Q: What does MACE-MPA-0 (machine-learned potential) give for the (110) face of NbWGe4 [C2/m] (9.3-Å-thick slab)?
A: The γ_surf is 1.46 J/m2.

Q: What does DFT-r2SCAN give for the (010) face of ordered Cs0.5K0.5C [Pnma] (11.7-Å-thick slab)?
A: The CBM depth below vacuum is 0.50 eV.

Task: estimate the DFT-r2SCAN result for a neutral Ti vacancy in TiRhAl5 [P4/mmm] (28-atom cell).
Answer: density of states within about 0.4 eV of the Fermi energy 0.340 states/eV per atom

Task: estimate the DFT-HSE06 result for the (100) surface of BaAl2Sn2 [P4/nmm] (5.1 Å film) (remark: doubtful).
Answer: density of states within about 0.2 eV of the Fermi energy 0.301 states/eV per atom

Task: estimate the DFT-r2SCAN result for Cu_Hg in Cd3HgS3Se [Cm] (substitution level 1/4).
Answer: unit-cell edge length a 15.46 Å, b-axis lattice constant 4.168 Å, unit-cell edge length c 7.224 Å, doped-site bond distance d_avg, averaged over the 4 nearest neighbours 2.358 Å and change in average atomic volume -2.380 %

Task: estimate the rVV10 result for Mn substituting for Nb in 2H-NbS2 [P63/mmc] (1 in 8).
Answer: maximum site-projected spin moment 1.262 μB

Task: estimate the DFT-r2SCAN result for a neutral Mg vacancy in Mg2YPd4Sn [R-3m] (32-atom cell).
Answer: density of states within about 0.4 eV of the Fermi energy 0.356 states/eV per atom

Task: estimate the DFT-r2SCAN result for the (010) face of Ta3W2Mo [Cmmm] (20.3-Å-thick slab).
Answer: density of states within about 0.2 eV of the Fermi energy 0.760 states/eV per atom

Q: What does DFT-PBEsol give for neutral Cd_i in EuCd2Sb2 [P-3m1] (30-site supercell)?
A: The degree of spin polarisation around E_F is 82.74 %, the net spin magnetic moment per cell is 42.1 μB and the maximum site-projected spin moment is 6.888 μB.

Q: What does DFT-HSE06 give for the (11-20) face of RbScGeCl6 [P312] (13.3-Å-thick slab)?
A: The calculated direct band gap is 4.453 eV.

Q: What does DFT-PBEsol give for Pb_Ir in Ti3IrO [Cmcm] (substitution level 1/6)?
A: The substitutional energy is 2.64 eV.

Task: estimate the optB88-vdW result for the (110) face of TiRuRhAl [F-43m] (6.4-Å-thick slab) (remark: doubtful: it includes the strain energy of another functional's geometry).
Answer: γ_surf 2.50 J/m2

Task: estimate the HSE06+D3(BJ) result for Bi_Si (site 1 of 2) in SiSe2 [P21/c] (substitution level 1/8).
Answer: substitutional energy 1.74 eV

Task: estimate the DFT-r2SCAN result for the (110) surface of ScHfN2 [P4/mmm] (9.0 Å film) (remark: doubtful).
Answer: work function Φ 1.93 eV

Q: What does r²SCAN+D3(BJ)+SOC give for Sr5N2S2 [C2/m] (remark: doubtful: it includes the strain energy of another functional's geometry)?
A: The ΔH_f is -1.49 eV/atom.

Task: estimate the DFT-HSE06 result for the (110) face of Sc3NiZn2 [P4/mmm] (9.1-Å-thick slab) (remark: doubtful: it includes the strain energy of another functional's geometry).
Answer: γ_surf 1.40 J/m2